First-principles data

DFT (r2SCAN) predicts that the (001) face of ScNiSi [Pnma, no. 62] (outermost layer Sc, subsurface Si) has a surface energy of 2.20 J/m². DFT (r2SCAN) predicts that the (10-10) face of LaPtIn [P-62m, no. 189] (outermost layer La, subsurface Pt) has a surface energy of 1.16 J/m². DFT (r2SCAN) predicts that the (0001) surface of ScTiSbO6 [P-31c] (ending in half a plane of Sc over 3 O) has a surface energy of 0.98 J/m². DFT (r2SCAN) predicts that the (110) face of Cr2AlB2 MAB phase (outermost layer a half layer of Al, subsurface B) has a surface energy of 3.21 J/m². DFT (r2SCAN) gives the (110) face of La3SnO2 [I4/mmm, no. 139] (outermost layer a half layer of La, subsurface LaSnO2) a surface energy of 0.91 J/m². DFT (r2SCAN) predicts that the (131) surface of ZnTa2O6 [Pbcn] (ending in 2 O over O) has a surface energy of 1.16 J/m². DFT (r2SCAN) predicts that the (001) face of LaYCuSi3 [Fmmm, no. 69] (outermost layer a half layer of La, subsurface 2 Si) has a surface energy of 1.49 J/m². DFT (r2SCAN) gives the (10-11) surface of PtCuSn2 [P-3m1] (ending in half a plane of Pt over Sn) a surface energy of 1.21 J/m². DFT (r2SCAN) gives the (11-20) surface of NaBe4SbO7 [P63mc] (ending in half a plane of Be2O4 over NaBe2SbO3) a surface energy of 1.88 J/m². DFT (r2SCAN) predicts that the (112) surface of CdSO4 [Cmcm] (ending in O over O and O) has a surface energy of 0.51 J/m². DFT (r2SCAN) predicts that the (001) face of KCu4S3 [P4/mmm, no. 123] (outermost layer a half layer of K, subsurface S) has a surface energy of 0.37 J/m². DFT (r2SCAN) gives the (130) face of W3NiB3 [Cmcm, no. 63] (outermost layer 2 B, subsurface W2B) a surface energy of 3.04 J/m². DFT (r2SCAN) gives the (10-14) surface of Tl2Zr3OF12 [R-3m] (ending in half a plane of F over half a plane of F and F) a surface energy of 0.42 J/m². DFT (r2SCAN) gives the (101) face of Ce2NiGa10 [I4/mmm, no. 139] (outermost layer Ga, subsurface Ga, Ga, Ga and Ce) a surface energy of 0.97 J/m². DFT (r2SCAN) gives the (010) face of cadmium pyrophosphate [P-1, no. 2] (outermost layer a half layer of O, subsurface O) a surface energy of 0.58 J/m². r2SCAN+rVV10 predicts that the (001) surface of VO(PO4) [P4/n] (ending in O over V) has a surface energy of 0.30 J/m². DFT (r2SCAN) predicts that the (011) surface of La3NbO7 [C2221] (ending in O over O and O) has a surface energy of 0.77 J/m². DFT (r2SCAN) predicts that the (001) face of Sr2Rh5B4 [Fmmm, no. 69] (outermost layer a half layer of Rh, subsurface Sr) has a surface energy of 1.91 J/m². DFT (r2SCAN) gives the (110) face of Sc3ZrCu4 [P4/mmm, no. 123] (outermost layer Sc3ZrCu4, subsurface Sc3ZrCu4) a surface energy of 1.47 J/m². DFT (r2SCAN) predicts that the (001) face of EuGa [C2/m, no. 12] (outermost layer Eu, subsurface Eu and 2 Ga) has a surface energy of 0.72 J/m². DFT (r2SCAN) gives the (001) surface of MgAu2F8 [P21/c] (ending in F over F and Au) a surface energy of 0.51 J/m². DFT (r2SCAN) gives the (110) surface of Ti2MnFe [Fm-3m] (ending in Ti2MnFe over Ti2MnFe) a surface energy of 1.94 J/m². r2SCAN+rVV10 predicts that the (100) face of K2AuBi [Cmcm, no. 63] (outermost layer K, subsurface AuBi) has a surface energy of 0.28 J/m². DFT (r2SCAN) predicts that the (131) face of Mg5CdO6 [C2/m, no. 12] (outermost layer O, subsurface Mg5CdO4) has a surface energy of 0.96 J/m². DFT (r2SCAN) predicts that the (110) face of ScFe4Al8 [I4/mmm, no. 139] (outermost layer a half layer of Fe, subsurface 2 Al) has a surface energy of 2.06 J/m². DFT (r2SCAN) predicts that the (100) face of BaSr2TiO5 [Immm, no. 71] (outermost layer BaSr2TiO5, subsurface BaSr2TiO5) has a surface energy of 1.07 J/m². DFT (r2SCAN) gives the (100) face of ordered TiGe0.5Si0.5 [P2_1/m, no. 11] (outermost layer TiSi, subsurface Ge) a surface energy of 1.68 J/m². DFT (r2SCAN) gives the (110) surface of Ba5Nb2O9(O2) [C2/c] (ending in half a plane of Ba4O2 over O) a surface energy of 1.00 J/m². DFT (r2SCAN) predicts that the (001) face of IrP3O9 [P-1, no. 2] (outermost layer a half layer of Ir, subsurface O) has a surface energy of 1.21 J/m². DFT (r2SCAN) gives the (110) face of Cu3Au-type TiZn3 (outermost layer a half layer of Zn, subsurface TiZn) a surface energy of 1.64 J/m². DFT (r2SCAN) predicts that the (10-10) surface of Zr6RhBi2 [P-62m] (ending in Zr over Bi) has a surface energy of 1.37 J/m². DFT (r2SCAN) gives the (102) face of shimazakiite-4O (calcium pyroborate) (outermost layer O (out of CaBO2), subsurface Ca (out of CaO), BO, O (out of CaO), CaBO (out of CaBO2) and CaO2) a surface energy of 0.70 J/m².